Formula  Symmetry  Case  Functional  Remark  Result
ordered HfSn₀.₅Ge₀.₅O₄  Cmmm, orthorhombic  -  GGA-PBEsol  -  maximum distance from Sn to its first-shell neighbors 2.098 Å
Ge₉Sn₂Si  Cm, monoclinic  uniaxial strain ∥ [001]: +0.75%  LDA  -  maximum distance from Sn to its first-shell neighbors 2.603 Å; average transverse strain -0.176 %
Sn3Ge  C2/m  -0.75% uniaxial strain along [100]  GGA-PBEsol  -  maximum distance from Sn to its first-shell neighbors 3.119 Å; average transverse strain 0.264 %
Cu6GaSn  Pmm2  +0.8% biaxial strain in the (001) plane  GGA-PBEsol  -  maximum distance from Sn to its first-shell neighbors 2.701 Å; strain along the (001) plane normal -0.853 %
SnGe2O6  C222  -  r²SCAN  -  maximum distance from Sn to its first-shell neighbors 1.927 Å
ordered Sn₀.₃₇₅Si₀.₁₂₅Ge₀.₅  Amm2, orthorhombic  uniaxial strain ∥ [001]: -0.8%  GGA-PBE  -  maximum distance from Sn to its first-shell neighbors 2.788 Å; average transverse strain 0.246 %
ordered Sn₀.₅Ge₀.₅Si₂N₄  Pm, monoclinic  +2.4% (001) biaxial strain  GGA-PBE  -  maximum distance from Sn to its first-shell neighbors 2.045 Å; strain along the (001) plane normal -1.793 %
alpha-PbO2-type stannic oxide  Pbcn, orthorhombic  uniaxial strain ∥ [100]: -2.25%  r²SCAN  -  maximum distance from Sn to its first-shell neighbors 2.101 Å; average transverse strain 0.867 %
ordered Si₀.₅Ge₀.₂Sn₀.₃  Cm, monoclinic  +3% (001) biaxial strain  GGA-PBEsol  -  maximum distance from Sn to its first-shell neighbors 2.837 Å; strain along the (001) plane normal -2.369 %
Sn₆SiC₅  Cm, monoclinic  at 4 GPa  r²SCAN  -  maximum distance from Sn to its first-shell neighbors 3.761 Å; relative volume change -10.42 %
Ba₂TiSnO₆  Pmm2, orthorhombic  -  GGA-PBE  -  maximum distance from Sn to its first-shell neighbors 2.116 Å
ordered PbSnS₁.₅Se₀.₅  Pm, monoclinic  shear strain of +4.5% between the [010] and [100] directions  GGA-PBEsol  doubtful  maximum distance from Sn to its first-shell neighbors 3.073 Å
SnMoO5  Amm2  -  GGA-PBEsol  -  maximum distance from Sn to its first-shell neighbors 2.192 Å
SnGe₂N₄  Imma, orthorhombic  -0.75% (001) biaxial strain  GGA-PBE  -  maximum distance from Sn to its first-shell neighbors 2.166 Å; strain along the (001) plane normal 0.616 %
Pb₂ZrSnO₆  Amm2, orthorhombic  -1% (001) biaxial strain  GGA-PBEsol  -  maximum distance from Sn to its first-shell neighbors 2.148 Å; strain along the (001) plane normal 1.016 %
MgSn₅O₆  Cm, monoclinic  uniaxial strain ∥ [010]: +1.6%  GGA-PBE  -  maximum distance from Sn to its first-shell neighbors 2.292 Å; average transverse strain -0.196 %
Mg₁₄SnSb  Amm2, orthorhombic  -1.2% (001) biaxial strain  GGA-PBEsol  -  maximum distance from Sn to its first-shell neighbors 3.358 Å; strain along the (001) plane normal 0.767 %
Sn₂AsBr  Amm2, orthorhombic  at 1 GPa  rVV10  -  maximum distance from Sn to its first-shell neighbors 3.146 Å; relative volume change -3.131 %
CoAuSn₈  C222, orthorhombic  uniaxial strain ∥ [100]: -1%  GGA-PBEsol  -  maximum distance from Sn to its first-shell neighbors 3.210 Å; average transverse strain 0.295 %
Sn2S3Se  Ima2  -1% biaxial strain in the (001) plane  GGA-PBEsol  -  maximum distance from Sn to its first-shell neighbors 2.682 Å; strain along the (001) plane normal 0.543 %
Mo₂Sn₃S₁₀  C2/m, monoclinic  uniaxial strain ∥ [010]: -2.4%  rev-vdW-DF2  -  maximum distance from Sn to its first-shell neighbors 2.617 Å; average transverse strain 1.030 %
ordered MgSn₀.₅Ge₀.₅N₂  Pc, monoclinic  -0.75% (100) biaxial strain  GGA-PBE  -  maximum distance from Sn to its first-shell neighbors 2.098 Å; strain along the (100) plane normal 0.477 %
Au₄In₃Sn  Pmm2, orthorhombic  -  GGA-PBE  -  maximum distance from Sn to its first-shell neighbors 3.161 Å
Ag₃Cu₃Sn₂  Pm, monoclinic  uniaxial strain ∥ [001]: -1%  r²SCAN  -  maximum distance from Sn to its first-shell neighbors 3.060 Å; average transverse strain 0.400 %